| formula | space group | system | lab value | functional | remark | result |
|---|---|---|---|---|---|---|
| Y4SnTe4 | C2/m, no. 12 | - | - | PET-MAD-S 1.6 (machine-learned potential) | - | mean atomic volume 33.1 Å³/atom |
| CrAlSe3 | Cmc2_1, no. 36 | freestanding sheet, 1-layer | - | vdW-DF-cx | - | E_vac − E_VBM 5.84 eV |
| Co2AsTe2 | - | aluminum replacing arsenic in a sheet, 1 out of 7 | - | PET-OMat-S (machine-learned potential) | - | substitutional energy 0.14 eV |
| Ta3W | P4/mmm | neutral Ta vacancy (next to 4 Ta and 4 W), 32-atom cell, W-rich | - | r2SCAN | - | E_form 3.83 eV |
| CdTe (cadmium telluride) | Pnma, no. 62 | (001) slab, 7.7 Å thick film | CdTe (F-43m): ionisation energy 5.9 eV (photoemission threshold) | MGGAC | doubtful: the cells may differ in a second way, such as a distortion that only some of them made, so their differences needn't come from the stated change | E_vac − E_VBM 6.11 eV |
| CoNi3 | R-3m, no. 166 | (10-10) slab, 6.4 Å thick film | - | PBEsol | - | net magnetization 0.96 μ_B/atom |
| La2Ga2Sn | P4/mbm | neutral La-on-Ga antisite, 30-atom cell | - | r2SCAN | - | density of states N(E) averaged over approximately E_F ± 0.4 eV 0.603 states/eV per atom |
| Ga5AlSb6 | Pm | neutral Ga-on-Sb antisite (site 2 of 6), 24-atom cell, from the pure elements | - | PBEsol | - | E_form 1.15 eV |
| LaFeSi | P4/nmm, no. 129 | - | - | HSE06 | - | computed electronic band gap 0.00 eV |
| YNi4As2 | P42/mnm | - | - | r2SCAN | - | mean atomic volume 13.9 Å³/atom |
| UMoC2 | Pnma, no. 62 | - | - | SCAN+rVV10 | - | density of states N(E) averaged over approximately E_F ± 0.4 eV 0.911 states/eV per atom |
| Ti3Mn8Ga | P3m1 | Zr substituting for Ti (next to 12 Mn and 4 Ti), 1 in 9 | - | r2SCAN | - | lattice parameter a 4.696 Å; lattice parameter c 7.749 Å; mean dopant–neighbour distance over the 16 closest atoms 2.834 Å; relative change in volume per atom 1.203 % |